## rhombohedral Al3CrO6 in R3
HISS results
band gap calculated with HISS: 6.95 eV
calculated difference between the lowest direct and fundamental band gaps (E_dir − Eg) in HISS: 0.03 eV

## SrBi2O6 in P63/mcm
HISS results
band gap calculated with HISS: 3.30 eV
calculated difference between the lowest direct and fundamental band gaps (E_dir − Eg) in HISS: 0.25 eV
lab value: SrBi2O6 (P-31m): optical gap = 1.93 eV (diffuse reflectance)

## LiGaSn in P63mc
HISS results
band gap calculated with HISS: 0.00 eV

## LaAgNb2O7 in I-4m2
HISS results
band gap calculated with HISS: 3.28 eV
calculated difference between the lowest direct and fundamental band gaps (E_dir − Eg) in HISS: 0.00 eV

## hexagonal RbCuS in P6_3/mmc
HISS results
band gap calculated with HISS: 2.04 eV
calculated difference between the lowest direct and fundamental band gaps (E_dir − Eg) in HISS: 0.00 eV

## SrLu2Te4 in C2/m
HISS results
band gap calculated with HISS: 1.84 eV
calculated difference between the lowest direct and fundamental band gaps (E_dir − Eg) in HISS: 0.22 eV

## tetragonal EuBeSiO4 in I-4
HISS results
band gap calculated with HISS: 3.95 eV
calculated difference between the lowest direct and fundamental band gaps (E_dir − Eg) in HISS: 0.06 eV

## Ag2MgTe2 in P-3m1
HISS results
band gap calculated with HISS: 1.62 eV
calculated difference between the lowest direct and fundamental band gaps (E_dir − Eg) in HISS: 0.17 eV

## YTi6Cl16 in P-3m1
HISS results
band gap calculated with HISS: 0.00 eV

## trigonal AsTeCl in P-3m1
HISS results
band gap calculated with HISS: 2.18 eV
calculated difference between the lowest direct and fundamental band gaps (E_dir − Eg) in HISS: 0.06 eV

## Cs2PbZnF6 in Fm-3m
HISS results
band gap calculated with HISS: 6.42 eV
calculated difference between the lowest direct and fundamental band gaps (E_dir − Eg) in HISS: 0.63 eV

## monoclinic KLaGeS4 in P2_1
HISS results
band gap calculated with HISS: 3.86 eV
calculated difference between the lowest direct and fundamental band gaps (E_dir − Eg) in HISS: 0.12 eV
lab value: band gap = 3.4 eV (monoclinic)

## rhombohedral ordered Sn0.2Ge0.8Te in R3m
HISS results
band gap calculated with HISS: 0.67 eV
calculated difference between the lowest direct and fundamental band gaps (E_dir − Eg) in HISS: 0.18 eV

## HgCdAsBr in P2/m
HISS results
band gap calculated with HISS: 1.97 eV
calculated difference between the lowest direct and fundamental band gaps (E_dir − Eg) in HISS: 0.21 eV

## rhombohedral CsTl2LuF6 in R3
HISS results
band gap calculated with HISS: 5.85 eV
calculated difference between the lowest direct and fundamental band gaps (E_dir − Eg) in HISS: 0.09 eV

## HgBrCl in Pnma
HISS results
band gap calculated with HISS: 4.22 eV
calculated difference between the lowest direct and fundamental band gaps (E_dir − Eg) in HISS: 0.00 eV